Calculated properties

DFT (r2SCAN) predicts that a substitutional Mg impurity at the Ti site in ZrTiFe2 [P4/mmm] (1/8 substitution) (remark: doubtful) has a substitutional energy of 1.44 eV.

HSE06+D3(BJ) gives Ta substituting for Re in Nb2WReSe8 [Pmm2] (1 in 4) a substitutional energy of -3.66 eV.

DFT (PBEsol) predicts that a substitutional Cd impurity at the Al site in K3AlO3 [C2/m] (1/4 substitution) has a substitutional energy of 6.81 eV.

DFT (r2SCAN) predicts that a substitutional Cu impurity at the Au site in LaYAuZn [F-43m] (1/8 substitution) has a substitutional energy of 1.39 eV.

PET-OMat-S (machine-learned potential) predicts that Ag substituting for Cd (site 1 of 3) in Mg2Cd3ZnS6 [P3m1] (1 in 12) has a substitutional energy of 1.49 eV.

DFT (r2SCAN) predicts that a substitutional Ag impurity at the Rh site in Nb2RhCo2 [P4/mbm] (1/6 substitution) has a substitutional energy of 1.14 eV.

DFT (r2SCAN) predicts that Cu substituting for Mg (11-fold site) in Mg9Si5 [P63/m] (1 in 18) has a substitutional energy of 0.97 eV.

OFR2 gives a substitutional Li impurity at the Pd site (next to 3 Ca and 6 In) in CaPdIn [P31m] (1/9 substitution) (remark: doubtful: it includes the strain energy of another functional's geometry) a substitutional energy of 1.24 eV.